DFT results

SnGeO4 [Cmmm], 1 + 1 superlattice by DFT (PBEsol) => mean Ge–neighbor distance (6 nearest neighbors) 1.927 Å
VGeO4 [Cmmm], 1 + 1 superlattice by DFT (PBEsol) => mean Ge–neighbor distance (6 nearest neighbors) 1.897 Å
Ni2PtRuGe4 [Pm] by DFT (PBEsol) => mean Ge–neighbor distance (6 nearest neighbors) 2.481 Å